Relaxed structures from a DFT study of interstitial C near the interface of Al2O3 on 4H-SiC(0001)

They can include metastable forms and reference structures, such as a clean host or a free molecule. Learned potentials proposed many of the starting structures, and made any amorphous part.

A periodic cell (Al50C76H4O81Si75, charge -2), relaxed in r2SCAN:
286
Lattice="11.0974 0 0 -0.4268 11.0892 0 0.2194 0.2714 24.2736" pbc="T T T"
C 8.172 0.773 0.116
C 10.329 3.063 0.207
C 7.317 3.732 0.203
C 4.277 4.431 0.177
C 6.481 6.638 0.236
C 0.434 8.196 0.209
C 5.583 9.601 0.204
C 0.051 0.058 0.293
C 5.176 1.502 0.313
C 3.42 7.498 0.324
C 8.665 8.889 0.277
C 2.587 10.473 0.271
C 2.215 2.322 0.363
C 1.289 5.226 0.371
C 9.458 5.966 0.423
Si 6.484 0.246 0.797
Si 8.607 2.501 0.772
Si 5.608 3.259 0.827
Si 4.734 6.176 0.776
Si 6.887 8.379 0.807
Si 0.46 1.819 0.856
Si 7.731 5.433 0.897
Si 1.692 7.003 0.877
Si 3.916 9.198 0.91
Si 0.875 9.882 0.882
Si 8.992 10.664 0.854
Si 3.489 1.062 0.97
Si 2.632 4.042 0.991
Si 10.703 4.724 1.036
Si 9.914 7.684 0.985
C 6.467 0.287 2.723
C 8.6 2.51 2.715
C 5.603 3.261 2.741
C 4.734 6.216 2.714
C 6.902 8.425 2.724
C 3.472 1.051 2.819
C 0.489 1.788 2.762
C 2.615 4.016 2.84
C 7.733 5.46 2.786
C 1.743 6.957 2.784
C 9.88 7.694 2.843
C 3.887 9.199 2.785
C 0.916 9.914 2.777
C 9.018 10.655 2.756
C 10.715 4.729 2.873
Si 1.756 0.549 3.408
Si 9.868 1.292 3.383
Si 6.892 2.019 3.354
Si 3.912 2.782 3.423
Si 0.907 3.499 3.446
Si 8.996 4.223 3.423
Si 6.018 4.988 3.382
Si 3.043 5.75 3.412
Si 8.159 7.194 3.406
Si 5.182 7.941 3.361
Si 2.185 8.683 3.412
Si 10.298 9.431 3.412
Si 7.313 10.152 3.376
Si 4.342 10.906 3.409
Si 0.056 6.467 3.459
C 1.759 0.554 5.297
C 9.87 1.299 5.286
C 6.884 2.027 5.265
C 3.902 2.776 5.306
C 0.911 3.506 5.323
C 9.006 4.242 5.31
C 6.021 4.995 5.279
C 3.045 5.741 5.303
C 0.055 6.468 5.334
C 8.157 7.207 5.298
C 5.178 7.948 5.269
C 2.189 8.686 5.303
C 10.298 9.436 5.299
C 7.311 10.159 5.276
C 4.329 10.907 5.295
Si 6.463 0.303 5.909
Si 3.47 1.048 5.919
Si 0.48 1.782 5.93
Si 8.58 2.52 5.922
Si 5.614 3.269 5.908
Si 2.621 4.011 5.928
Si 10.719 4.739 5.939
Si 7.728 5.484 5.92
Si 4.753 6.23 5.919
Si 1.766 6.965 5.94
Si 9.865 7.71 5.926
Si 6.879 8.441 5.92
Si 3.902 9.18 5.918
Si 0.908 9.918 5.925
Si 9.013 10.664 5.915
C 6.456 0.303 7.79
C 3.47 1.051 7.797
C 0.484 1.785 7.811
C 8.575 2.527 7.809
C 5.616 3.278 7.786
C 2.62 4.013 7.808
C 10.719 4.744 7.816
C 7.737 5.495 7.798
C 4.755 6.236 7.803
C 1.766 6.962 7.817
C 9.864 7.718 7.799
C 6.876 8.448 7.809
C 3.898 9.185 7.807
C 0.909 9.913 7.803
C 9.011 10.67 7.798
Si 8.147 0.8 8.444
Si 5.189 1.55 8.411
Si 2.198 2.287 8.437
Si 10.286 3.011 8.436
Si 4.336 4.506 8.426
Si 1.333 5.239 8.449
Si 9.44 5.998 8.438
Si 0.476 8.186 8.444
Si 8.582 8.949 8.446
Si 2.611 10.414 8.44
Si 10.726 11.142 8.434
Si 7.311 3.786 8.453
Si 6.464 6.721 8.455
Si 3.474 7.465 8.45
Si 5.6 9.677 8.467
C 8.128 0.801 10.335
C 5.194 1.564 10.264
C 2.211 2.298 10.337
C 10.273 3.003 10.314
C 4.337 4.508 10.307
C 1.329 5.233 10.341
C 9.452 6.019 10.301
C 6.471 6.722 10.34
C 3.469 7.467 10.341
C 0.481 8.174 10.327
C 8.578 8.965 10.322
C 2.604 10.42 10.327
C 10.731 11.133 10.313
C 7.312 3.811 10.36
C 5.589 9.677 10.376
Si 3.508 1.057 10.906
Si 0.488 1.78 10.89
Si 8.547 2.525 10.907
Si 5.606 3.275 10.934
Si 2.632 4.035 10.921
Si 10.693 4.75 10.929
Si 4.766 6.233 10.934
Si 0.902 9.89 10.947
Si 9.005 10.687 10.94
Si 6.416 0.322 10.994
Si 7.786 5.549 11.026
Si 1.763 6.95 10.955
Si 9.858 7.738 10.961
Si 6.88 8.443 11.003
Si 3.877 9.191 10.98
H 0.525 1.732 12.358
H 4.73 6.206 12.427
O 3.712 1.082 12.525
O 10.561 4.705 12.507
O 6.226 0.392 12.626
O 8.385 2.5 12.555
O 5.552 3.197 12.591
O 2.778 4.128 12.568
O 1.891 6.944 12.604
O 9.743 7.911 12.605
O 6.924 8.297 12.598
O 3.751 9.31 12.627
O 0.849 9.665 12.576
O 9.089 10.801 12.568
O 8.014 5.69 12.658
Al 4.231 10.905 13.501
Al 3.875 2.888 13.605
Al 9.262 4.179 13.613
Al 8.144 7.477 13.573
Al 6.847 2.356 13.747
Al 1.984 8.624 13.717
Al 10.262 9.463 13.727
Al 9.601 1.099 13.824
Al 2.647 5.632 13.832
O 10.33 2.727 14.063
O 2.343 2.083 14.254
O 10.582 11.185 14.387
O 7.966 1.06 14.641
O 5.109 1.928 14.629
Al 0.904 3.119 14.572
O 7.668 3.796 14.575
O 8.744 8.946 14.623
O 2.632 10.313 14.601
O 3.939 4.529 14.663
O 1.243 4.889 14.701
O 2.935 7.26 14.709
O 0.427 8.563 14.753
O 9.665 5.323 14.995
Al 1.497 0.558 15.085
O 7.562 6.879 15.213
O 5.135 10.474 15.151
Al 7.848 5.174 15.7
Al 0.079 5.586 15.841
Al 6.652 11.223 15.816
Al 3.74 9.705 16.043
C 0.888 2.232 16.23
Al 8.149 8.416 16.223
Al 4.695 1.452 16.3
Al 4.364 4.465 16.369
Al 2.898 7.229 16.471
Al 0.397 8.635 16.574
O 0.535 10.545 16.627
O 6.127 4.392 16.749
O 1.023 6.85 16.742
O 10.507 2.177 16.771
O 4.538 8.071 16.837
O 2.296 8.903 16.836
O 6.339 1.423 16.926
O 7.372 10.043 16.909
O 3.849 2.846 16.976
O 3.331 11.213 16.975
O 3.208 5.597 17.215
O 9.714 8.436 17.152
O 8.699 5.044 17.296
O 0.111 4.737 17.448
Al 11.2 0.75 17.522
Al 2.219 2.487 17.606
Al 6.769 2.996 17.722
O 7.29 7.457 17.697
Al 9.876 3.576 17.768
Al 1.887 10.472 17.933
O 8.409 2.636 18.16
Al 1.616 5.393 18.202
Al 5.638 7.804 18.197
Al 8.609 6.46 18.349
O 1.628 1.026 18.53
O 9.57 11.142 18.613
O 0.57 9.092 18.679
Al 7.183 10.303 18.726
O 2.031 3.706 18.905
O 5.604 9.447 18.944
Al 9.894 9.033 18.992
O 10.492 2.735 19.337
O 2.785 9.882 19.306
Al 9.131 1.478 19.433
O 6.125 3.476 19.383
O 9.836 7.183 19.396
O 5.367 6.467 19.511
O 7.468 0.755 19.616
O 1.609 6.487 19.632
O 8.183 9.195 19.637
O 4.77 1.021 19.688
Al 4.364 10.415 19.748
O 8.125 5.503 19.777
Al 1.772 8.423 19.847
Al 6.464 5.11 19.948
Al 0.983 2.837 20.048
Al 5.893 2.052 20.473
O 3.28 8.027 20.718
Al 9.449 6.268 20.914
Al 4.431 6.857 21.039
O 10.185 9.663 20.992
O 1.489 1.415 21.091
O 9.646 1.136 21.247
O 0.742 4.176 21.19
Al 1.524 5.823 21.368
Al 8.503 9.144 21.421
Al 11.187 0.247 21.483
O 1.352 9.19 21.524
O 4.495 10.166 21.511
O 4.453 2.622 21.639
O 3.422 5.45 21.577
O -0.057 6.867 21.729
O 8.288 7.352 21.728
O 7.222 2.324 21.804
O 6.459 5.119 21.794
O 5.714 7.811 21.89
Al 3.039 1.466 22.038
O 9.283 4.674 22.014
O 7.26 10.309 22
Al 3.005 9.302 22.088
Al 8.258 0.907 22.355
Al 7.686 3.933 22.5
Al -0.018 8.567 22.507
Al 5.755 9.528 22.523
Al 3.932 4.073 22.613
Al 6.893 6.738 22.579
Al 10.89 4.183 22.706
O 2.762 10.995 23.032
O 9.335 9.092 23.144
O 2.618 2.806 23.172
O 1.24 5.266 23.217
O 3.494 8.027 23.185
O -0.065 11.28 23.152
H 5.365 1.768 23.493
H 9.734 6.287 23.61

A periodic cell (Al50C76H4O81Si75, charge -1, net moment 1 μB), relaxed in r2SCAN:
286
Lattice="11.0974 0 0 -0.4268 11.0892 0 0.2194 0.2714 24.2736" pbc="T T T"
C 8.166 0.782 0.115
C 10.323 3.073 0.214
C 7.31 3.738 0.206
C 4.269 4.437 0.177
C 6.477 6.643 0.235
C 0.432 8.204 0.208
C 5.58 9.609 0.201
C 0.047 0.068 0.292
C 5.169 1.508 0.312
C 3.415 7.505 0.316
C 8.663 8.898 0.269
C 2.58 10.48 0.274
C 2.205 2.33 0.37
C 1.284 5.237 0.383
C 9.454 5.971 0.426
Si 6.478 0.253 0.798
Si 8.6 2.508 0.776
Si 5.601 3.264 0.828
Si 4.73 6.182 0.774
Si 6.884 8.385 0.803
Si 0.452 1.826 0.864
Si 7.726 5.438 0.9
Si 1.69 7.012 0.882
Si 3.913 9.203 0.907
Si 0.87 9.89 0.885
Si 8.987 10.671 0.851
Si 3.483 1.069 0.972
Si 2.627 4.049 0.998
Si 10.699 4.732 1.048
Si 9.91 7.691 0.983
C 6.464 0.289 2.723
C 8.595 2.513 2.717
C 5.598 3.263 2.742
C 4.73 6.218 2.713
C 6.901 8.428 2.721
C 3.468 1.054 2.821
C 0.484 1.791 2.767
C 2.611 4.018 2.845
C 7.729 5.462 2.788
C 1.74 6.961 2.788
C 9.877 7.697 2.842
C 3.884 9.2 2.783
C 0.912 9.916 2.779
C 9.015 10.658 2.753
C 10.711 4.732 2.881
Si 1.752 0.551 3.409
Si 9.863 1.294 3.385
Si 6.888 2.021 3.355
Si 3.909 2.783 3.425
Si 8.991 4.224 3.426
Si 6.014 4.989 3.383
Si 3.04 5.753 3.414
Si 8.156 7.195 3.406
Si 5.18 7.941 3.359
Si 2.182 8.685 3.413
Si 10.294 9.433 3.412
Si 7.311 10.153 3.374
Si 4.339 10.906 3.408
Si 0.904 3.501 3.451
Si 0.053 6.47 3.462
C 1.757 0.551 5.299
C 9.867 1.296 5.288
C 6.881 2.025 5.267
C 3.901 2.773 5.309
C 0.909 3.503 5.328
C 9.004 4.239 5.314
C 6.019 4.991 5.282
C 3.043 5.737 5.307
C 0.054 6.466 5.337
C 8.156 7.204 5.3
C 5.176 7.943 5.269
C 2.188 8.683 5.305
C 10.296 9.433 5.3
C 7.309 10.155 5.276
C 4.327 10.903 5.295
Si 6.461 0.299 5.907
Si 3.469 1.044 5.917
Si 0.477 1.778 5.929
Si 8.578 2.517 5.922
Si 5.612 3.266 5.91
Si 2.62 4.007 5.93
Si 10.717 4.736 5.94
Si 7.726 5.48 5.922
Si 4.752 6.225 5.92
Si 1.764 6.961 5.941
Si 9.864 7.705 5.926
Si 6.878 8.436 5.918
Si 3.901 9.175 5.916
Si 0.907 9.914 5.924
Si 9.011 10.659 5.913
C 6.456 0.296 7.791
C 3.47 1.042 7.796
C 0.482 1.776 7.811
C 8.574 2.52 7.811
C 5.615 3.271 7.794
C 2.62 4.004 7.813
C 10.719 4.736 7.82
C 7.737 5.486 7.805
C 4.755 6.225 7.808
C 1.766 6.953 7.822
C 9.865 7.709 7.802
C 6.876 8.438 7.809
C 3.899 9.176 7.807
C 0.91 9.905 7.804
C 9.011 10.661 7.798
Si 8.148 0.791 8.438
Si 5.188 1.541 8.41
Si 2.197 2.275 8.432
Si 10.285 3.003 8.432
Si 4.333 4.496 8.433
Si 9.441 5.988 8.441
Si 3.475 7.454 8.446
Si 0.477 8.178 8.442
Si 8.582 8.937 8.442
Si 2.614 10.407 8.435
Si 10.726 11.133 8.43
Si 7.311 3.777 8.456
Si 1.333 5.227 8.45
Si 6.463 6.71 8.457
Si 5.603 9.667 8.459
C 8.132 0.787 10.332
C 5.192 1.551 10.27
C 2.209 2.277 10.334
C 10.274 2.99 10.312
C 4.331 4.491 10.323
C 9.455 6.005 10.31
C 6.469 6.706 10.348
C 3.47 7.453 10.338
C 0.485 8.164 10.332
C 8.579 8.948 10.321
C 2.611 10.41 10.328
C 10.732 11.119 10.313
C 7.313 3.797 10.371
C 1.331 5.214 10.35
C 5.595 9.664 10.369
Si 3.507 1.045 10.907
Si 0.485 1.766 10.881
Si 8.552 2.51 10.901
Si 5.607 3.26 10.943
Si 2.627 4.005 10.925
Si 10.693 4.734 10.934
Si 4.762 6.219 10.937
Si 1.766 6.934 10.944
Si 0.91 9.882 10.939
Si 9.006 10.667 10.928
Si 6.421 0.308 10.977
Si 7.788 5.536 11.032
Si 9.861 7.726 10.959
Si 6.881 8.429 11.001
Si 3.886 9.175 10.963
H 0.521 1.725 12.353
H 4.704 6.188 12.435
O 3.693 1.079 12.546
O 10.567 4.669 12.515
O 6.236 0.382 12.614
O 8.406 2.468 12.557
O 5.55 3.167 12.603
O 2.745 4.035 12.59
O 1.896 6.922 12.6
O 9.753 7.903 12.608
O 6.926 8.287 12.598
O 3.772 9.285 12.612
O 0.877 9.675 12.58
O 9.094 10.769 12.561
O 8.023 5.679 12.667
Al 4.286 10.87 13.481
Al 3.856 2.808 13.602
Al 9.262 4.162 13.619
Al 8.141 7.463 13.569
Al 6.853 2.343 13.739
Al 2.008 8.556 13.679
Al 10.236 9.452 13.703
Al 9.587 1.09 13.781
Al 2.661 5.594 13.824
O 10.327 2.694 14.085
O 2.253 1.939 14.356
O 10.595 11.199 14.358
Al 0.884 3.114 14.55
O 7.971 1.046 14.629
O 5.086 1.873 14.629
O 7.667 3.781 14.575
O 8.741 8.942 14.617
O 2.68 10.253 14.564
O 3.918 4.461 14.668
O 1.25 4.882 14.683
O 2.949 7.225 14.7
Al 1.623 0.262 14.838
O 0.451 8.627 14.751
O 9.677 5.281 15.019
O 5.176 10.415 15.117
O 7.581 6.867 15.216
Al 7.852 5.161 15.704
Al 6.662 11.208 15.802
Al 0.095 5.551 15.856
Al 3.804 9.659 16.04
Al 8.153 8.42 16.219
Al 4.71 1.45 16.313
C 0.821 2.599 16.387
Al 4.368 4.458 16.37
Al 2.885 7.216 16.462
O 0.63 10.71 16.538
Al 0.406 8.636 16.577
O 6.128 4.38 16.745
O 1.021 6.856 16.715
O 10.56 2.251 16.811
O 4.533 8.048 16.837
O 2.298 8.912 16.799
O 6.358 1.422 16.908
O 7.377 10.04 16.904
O 3.398 11.176 16.95
O 3.856 2.839 16.991
O 9.728 8.487 17.134
O 3.195 5.583 17.214
O 8.689 5.06 17.313
O 0.099 4.781 17.515
Al 0.135 0.786 17.556
Al 2.275 2.511 17.701
Al 6.765 2.987 17.736
O 7.29 7.47 17.693
Al 9.841 3.638 17.837
Al 1.942 10.488 17.882
O 8.411 2.644 18.169
Al 1.626 5.408 18.245
Al 5.635 7.798 18.206
Al 8.601 6.481 18.363
O 1.683 1.027 18.492
O 0.58 9.133 18.608
O 9.608 11.163 18.604
Al 7.165 10.295 18.716
O 5.592 9.445 18.933
O 2.052 3.731 18.973
Al 9.9 9.064 18.986
O 10.495 2.743 19.349
O 2.792 9.903 19.281
Al 9.125 1.473 19.441
O 6.118 3.494 19.386
O 9.841 7.208 19.388
O 5.362 6.476 19.515
O 7.484 0.741 19.587
O 4.79 1.041 19.644
O 1.604 6.528 19.64
O 8.188 9.21 19.621
Al 4.368 10.433 19.746
O 8.128 5.518 19.782
Al 1.777 8.46 19.83
Al 6.464 5.125 19.958
Al 0.957 2.898 20.105
Al 5.843 2.093 20.494
O 3.287 8.058 20.702
Al 9.448 6.294 20.921
O 10.186 9.688 20.965
O 1.47 1.441 21.076
Al 4.423 6.879 21.051
O 9.631 1.151 21.248
O 0.704 4.237 21.204
Al 1.514 5.869 21.394
Al 8.503 9.166 21.412
Al 11.172 0.267 21.486
O 1.349 9.209 21.506
O 4.491 10.194 21.508
O 4.414 2.631 21.632
O 3.405 5.472 21.581
O 11.031 6.896 21.734
O 8.28 7.377 21.72
O 7.199 2.338 21.796
O 6.451 5.135 21.795
O 5.71 7.83 21.89
O 9.265 4.701 22.021
O 7.255 10.325 21.988
Al 3.002 1.478 22.061
Al 3.002 9.319 22.086
Al 8.24 0.922 22.359
Al 7.673 3.947 22.508
Al -0.014 8.59 22.514
Al 5.753 9.547 22.52
Al 3.908 4.091 22.62
Al 6.89 6.757 22.58
Al 10.866 4.225 22.732
O 2.752 11.005 23.032
O 9.342 9.121 23.131
O -0.048 11.305 23.148
O 2.591 2.825 23.176
O 1.231 5.294 23.228
O 3.479 8.028 23.174
H 5.357 1.771 23.492
H 9.728 6.296 23.613

A periodic cell (Al50C76H4O81Si75, charge -1, net moment 1 μB), relaxed in r2SCAN:
286
Lattice="11.0974 0 0 -0.4268 11.0892 0 0.2194 0.2714 24.2736" pbc="T T T"
C 8.171 0.77 0.129
C 10.319 3.052 0.235
C 7.311 3.715 0.232
C 4.276 4.415 0.178
C 6.477 6.629 0.235
C 0.425 8.184 0.209
C 5.572 9.607 0.188
C 0.044 0.062 0.301
C 5.168 1.495 0.319
C 3.413 7.495 0.299
C 8.662 8.886 0.264
C 2.578 10.454 0.288
C 2.209 2.313 0.372
C 1.283 5.212 0.386
C 9.451 5.954 0.432
Si 6.476 0.242 0.805
Si 8.601 2.493 0.801
Si 5.602 3.249 0.845
Si 4.73 6.169 0.765
Si 6.879 8.376 0.792
Si 0.454 1.815 0.882
Si 7.723 5.425 0.905
Si 1.69 6.996 0.874
Si 3.912 9.188 0.908
Si 0.865 9.872 0.884
Si 8.989 10.656 0.861
Si 3.483 1.051 0.982
Si 2.634 4.033 0.998
Si 9.904 7.676 0.987
Si 10.696 4.717 1.055
C 6.465 0.283 2.728
C 8.598 2.504 2.733
C 4.729 6.212 2.709
C 6.9 8.424 2.716
C 3.469 1.045 2.827
C 0.49 1.787 2.779
C 5.598 3.255 2.753
C 2.614 4.01 2.846
C 7.729 5.456 2.793
C 1.742 6.953 2.782
C 9.876 7.691 2.844
C 3.885 9.193 2.783
C 0.91 9.91 2.778
C 9.018 10.651 2.76
C 10.713 4.726 2.887
Si 1.754 0.544 3.417
Si 9.868 1.288 3.395
Si 6.889 2.015 3.366
Si 3.91 2.777 3.434
Si 8.993 4.221 3.434
Si 6.014 4.985 3.387
Si 3.042 5.747 3.414
Si 8.155 7.191 3.406
Si 5.18 7.936 3.358
Si 2.182 8.679 3.412
Si 10.296 9.426 3.418
Si 7.312 10.149 3.377
Si 4.34 10.899 3.413
Si 0.908 3.498 3.459
Si 0.055 6.465 3.463
C 1.762 0.551 5.306
C 9.874 1.296 5.295
C 6.885 2.027 5.275
C 3.904 2.774 5.316
C 0.914 3.505 5.335
C 9.009 4.241 5.319
C 6.022 4.994 5.286
C 3.045 5.738 5.308
C 0.058 6.467 5.338
C 8.159 7.207 5.297
C 5.178 7.946 5.269
C 2.189 8.683 5.305
C 10.301 9.434 5.305
C 7.312 10.158 5.278
C 4.328 10.904 5.3
Si 6.463 0.303 5.911
Si 3.472 1.047 5.926
Si 0.484 1.78 5.938
Si 8.585 2.519 5.926
Si 5.617 3.269 5.918
Si 2.623 4.01 5.937
Si 10.722 4.739 5.946
Si 7.731 5.485 5.922
Si 4.753 6.229 5.922
Si 1.766 6.962 5.945
Si 9.868 7.707 5.928
Si 6.881 8.439 5.915
Si 3.9 9.178 5.921
Si 0.912 9.916 5.933
Si 9.016 10.66 5.918
C 6.456 0.306 7.792
C 3.474 1.056 7.807
C 0.491 1.786 7.821
C 8.586 2.527 7.811
C 5.624 3.281 7.803
C 2.626 4.012 7.82
C 10.728 4.745 7.826
C 7.746 5.498 7.802
C 4.757 6.235 7.809
C 1.768 6.961 7.826
C 9.873 7.717 7.802
C 6.881 8.445 7.801
C 3.897 9.186 7.814
C 0.919 9.915 7.815
C 9.017 10.667 7.8
Si 8.152 0.798 8.433
Si 5.188 1.552 8.419
Si 10.296 3.013 8.441
Si 4.338 4.51 8.437
Si 9.45 5.999 8.444
Si 8.586 8.942 8.438
Si 10.733 11.143 8.437
Si 2.204 2.289 8.45
Si 7.329 3.789 8.45
Si 1.342 5.236 8.459
Si 6.468 6.721 8.452
Si 3.475 7.462 8.454
Si 0.482 8.189 8.451
Si 5.607 9.674 8.451
Si 2.621 10.428 8.455
C 8.133 0.798 10.32
C 5.193 1.575 10.286
C 10.288 3.007 10.323
C 4.341 4.51 10.327
C 9.471 6.022 10.312
C 6.476 6.722 10.333
C 3.466 7.464 10.35
C 0.49 8.184 10.338
C 8.582 8.954 10.314
C 5.599 9.674 10.348
C 10.737 11.135 10.318
C 2.212 2.304 10.361
C 7.347 3.816 10.359
C 1.344 5.227 10.359
C 2.623 10.451 10.359
Si 0.489 1.779 10.908
Si 8.57 2.515 10.897
Si 5.646 3.294 10.899
Si 10.707 4.753 10.941
Si 4.776 6.241 10.945
Si 9.005 10.673 10.908
Si 6.42 0.314 10.966
Si 3.508 1.1 10.963
Si 2.639 4.031 10.955
Si 7.8 5.566 11.029
Si 1.759 6.946 10.966
Si 9.867 7.745 10.969
Si 6.88 8.443 10.993
Si 3.894 9.187 10.952
Si 0.917 9.901 10.952
H 0.518 1.728 12.382
H 4.748 6.215 12.435
O 8.461 2.421 12.549
O 10.619 4.726 12.526
O 9.068 10.759 12.539
O 6.19 0.358 12.587
O 3.674 1.221 12.64
O 5.662 3.26 12.561
O 2.799 4.064 12.632
O 8.01 5.756 12.649
O 1.819 6.912 12.621
O 9.746 7.931 12.62
O 6.905 8.315 12.59
O 3.792 9.288 12.596
O 0.891 9.701 12.588
Al 4.24 10.873 13.423
Al 4.098 3.022 13.552
Al 8.102 7.452 13.56
Al 9.577 1.109 13.728
Al 9.444 4.184 13.704
Al 1.966 8.516 13.685
Al 10.13 9.476 13.71
Al 6.952 2.444 13.767
Al 2.567 5.465 13.973
O 10.372 2.672 14.124
O 10.473 11.166 14.394
O 7.823 3.837 14.542
O 2.7 10.203 14.542
O 7.994 1.086 14.61
O 8.657 8.94 14.619
O 5.247 2.169 14.655
O 3.985 4.481 14.71
O 2.831 7.135 14.713
O 0.444 8.821 14.786
O 2.032 1.708 14.902
Al 1.076 11.096 14.895
O 1.302 4.584 15.007
Al 0.727 2.841 15.091
O 9.827 5.284 15.091
O 5.097 10.759 15.107
O 7.638 6.816 15.225
Al 7.971 5.144 15.757
Al 6.722 11.237 15.782
Al 0.191 5.542 16.044
Al 3.822 9.778 15.991
Al 4.811 1.41 16.189
Al 8.094 8.38 16.224
Al 4.609 4.423 16.384
O 4.7 8.306 16.423
Al 2.89 7.369 16.46
O 10.951 2.426 16.646
O 1.013 6.964 16.638
Al 0.348 8.661 16.627
O 0.552 10.73 16.634
O 6.395 4.347 16.706
O 2.322 9.021 16.795
O 6.446 1.398 16.912
O 7.339 10.024 16.885
O 3.452 11.231 17.014
O 4.13 2.804 17.109
O 9.661 8.473 17.146
O 8.899 5.081 17.342
C 3.494 5.593 17.54
Al 0.231 0.997 17.615
Al 6.892 2.939 17.718
O 0.332 4.735 17.69
O 7.195 7.423 17.691
Al 10.042 3.591 17.788
Al 1.927 10.493 17.843
Al 5.426 7.734 18.026
O 8.559 2.613 18.135
O 3.715 6.905 18.071
O 1.857 1.125 18.395
Al 8.569 6.487 18.382
Al 3.32 2.129 18.53
Al 1.849 5.148 18.521
O 0.565 9.04 18.598
O 9.679 11.188 18.564
Al 7.041 10.247 18.671
O 5.462 9.43 18.849
Al 9.874 9.086 18.966
O 10.675 2.548 19.222
O 2.392 3.507 19.263
O 2.67 9.977 19.337
Al 9.148 1.407 19.409
O 6.191 3.428 19.369
O 9.766 7.256 19.43
O 4.599 1.167 19.481
O 7.351 0.766 19.555
O 5.501 6.429 19.64
O 8.151 9.296 19.606
Al 4.279 10.443 19.67
O 8.181 5.44 19.787
O 1.59 6.423 19.777
Al 1.781 8.371 19.808
Al 6.517 5.068 20.001
Al 1.037 2.774 20.135
Al 5.937 2.001 20.443
O 3.363 8.111 20.641
Al 9.425 6.269 20.925
Al 4.443 6.869 21.013
O 10.178 9.667 20.955
O 1.526 1.307 21.068
O 9.621 1.128 21.206
O 0.681 4.128 21.21
Al 8.487 9.151 21.395
O 4.496 10.315 21.439
Al 1.49 5.79 21.47
O 1.34 9.081 21.51
Al 10.734 11.305 21.492
O 4.449 2.532 21.616
O 3.422 5.46 21.616
O 8.252 7.366 21.711
O 7.217 2.301 21.803
O 6.469 5.089 21.838
O 10.98 6.815 21.783
O 5.691 7.861 21.918
O 9.253 4.653 22.043
Al 3.002 9.302 22.037
O 7.256 10.334 21.981
Al 3.013 1.418 22.117
Al 8.266 0.909 22.385
Al 7.674 3.914 22.543
Al -0.027 8.505 22.519
Al 5.732 9.581 22.494
Al 3.958 4.051 22.604
Al 6.863 6.755 22.576
Al 10.841 4.163 22.74
O 2.748 10.943 23.044
O 9.346 9.116 23.123
O 0.351 0.318 23.152
O 2.618 2.796 23.173
O 1.222 5.228 23.237
O 3.475 8.049 23.161
H 5.363 1.762 23.499
H 9.727 6.271 23.619
